Computed values

Hf2CuGe, (010) film, about 8 Å thick (on the ordered crystal's own axes)
functional: GGA-PBEsol
density of states within about 0.2 eV of the Fermi level: 0.749 states/eV per atom

Rh3Co4 in R3m
functional: DFT-LDA
density of states within about 0.4 eV of the Fermi level: 1.457 states/eV per atom
spin polarisation near the Fermi level: -23.07 %
largest spin moment on one atom: 1.689 μB

VPd3 in Pm-3m
functional: HSE06 hybrid DFT
remark: doubtful: it includes the strain energy of another functional's geometry
formation energy: -0.4 eV per atom

Sr2Pd4Sn3As in P-4m2, Ag substituting for Pd (site 3 of 3), 1 in 16
functional: GGA-PBEsol
substitution energy: 0.9 eV

K2CdO2 in Pbcn, substitutional Sr on the K site (SrK), site fraction 1/16
functional: AM05
computed widest gap near the Fermi level: 1.362 eV
computed gap between filled and empty levels: 0.000 eV

Mg3Y2Si3N8 in Pm, neutral Y interstitial, 32-atom cell
functional: GGA-PBEsol
net spin moment of the cell: 0.999 μB
largest spin moment on one atom: 0.087 μB

Mg3Pt3Al2 in P6_3/mcm, substitutional In on the Al site (InAl), site fraction 1/8
functional: optPBE-vdW
density of states within about 0.4 eV of the Fermi level: 0.366 states/eV per atom

La2Pt4AlGe3 in P-4m2, neutral La vacancy (VLa), 30-atom simulation cell, with respect to the elemental phases
functional: HSE06 hybrid DFT
remark: doubtful: it includes the strain energy of another functional's geometry
formation energy: 4.8 eV

Ag9Cu in C2/m
functional: HSE06 hybrid DFT
computed band gap: 0.0 eV

Zr4WZn3(110) surface in P4/mmm, film 11.8 angstroms in thickness
functional: r²SCAN+SOC
remark: doubtful: it includes the strain energy of another functional's geometry
surface energy: 1.9 J/m²

Y2RhNiAl, film with its surfaces parallel to the (100) planes, approximately 8 Å thick, indexed in the ordered unit cell, with Zn on the outermost Al sites
functional: BEEF-vdW
work function: 3.6 eV

Li3Hg2In3Se3S5 in P1
functional: HSE06 hybrid DFT
elastic Debye temperature: 214.5 K